Simulation summary

* isolated-molecule (gas-phase) reaction Hf(N(CH3)2)4 + HI → Hf(N(CH3)2)3I + HN(CH3)2: ωB97X-D3(BJ) R_Hf–N (reacting bond in reactant 1) 2.05 Å, Mayer bond index for the Hf-N bond that reacts in the first reactant 1.04, first reactant's Hirshfeld charge on hafnium 0.70 e, internuclear distance of the reacting H–I bond in the second reactant 1.61 Å, H-I Mayer BO (reacting bond, reactant 2) 0.99
* product complex of the gas-phase ligand exchange Hf(N(CH3)2)4 + AlH(CH3)2 → HfH(N(CH3)2)3 + Al(N(CH3)2)(CH3)2, calculated as a singlet: ωB97X-D3(BJ) d(Hf–N) for the bond broken by the reaction 2.37 Å, Hf-N Mayer bond order (bond broken by the reaction) 0.42, d(Al–H) for the bond broken by the reaction 3.80 Å, Al-H Mayer bond order (bond broken by the reaction) 0.00, separation of the hafnium and hydrogen atoms between which the reaction forms a bond 1.87 Å, MBO(Hf–H) for the bond formed during the reaction 1.01
* the product complex of the gas-phase ligand exchange Hf(N(CH3)2)3Cp + Si2H6 → HfH(N(CH3)2)2Cp + CH3N(CH3)SiH2SiH3, singlet: ωB97X-D3(BJ) d(Hf–N) for the bond broken by the reaction 2.31 Å, Hf-N Mayer bond order (bond broken by the reaction) 0.40, d(Si–H) for the bond broken by the reaction 1.87 Å, Si-H Mayer bond order (bond broken by the reaction) 0.30, separation of the hafnium and hydrogen atoms between which the reaction forms a bond 1.98 Å, MBO(Hf–H) for the bond formed during the reaction 0.58
* reactant complex of the gas-phase ligand exchange Hf(N(CH3)2)4 + Zn(C2H5)2 → Hf(N(CH3)2)3(C2H5) + Zn(N(CH3)2)(C2H5), calculated as a singlet: ωB97X-D3(BJ) d(Hf–N) for the bond broken by the reaction 2.09 Å, Hf-N Mayer bond order (bond broken by the reaction) 0.87, d(Zn–C) for the bond broken by the reaction 2.02 Å, Zn-C Mayer bond order (bond broken by the reaction) 0.92, separation of the hafnium and carbon atoms between which the reaction forms a bond 3.12 Å, MBO(Hf–C) for the bond formed during the reaction 0.15
* product complex of the gas-phase ligand exchange Hf(N(CH3)2)4 + SiH(CH3)3 → HfH(N(CH3)2)3 + Si(CH3)3(N(CH3)2), calculated as a singlet: ωB97X-D3(BJ) d(Hf–N) for the bond broken by the reaction 2.42 Å, Hf-N Mayer bond order (bond broken by the reaction) 0.29, d(Si–H) for the bond broken by the reaction 2.89 Å, Si-H Mayer bond order (bond broken by the reaction) 0.03, separation of the hafnium and hydrogen atoms between which the reaction forms a bond 1.90 Å, MBO(Hf–H) for the bond formed during the reaction 0.94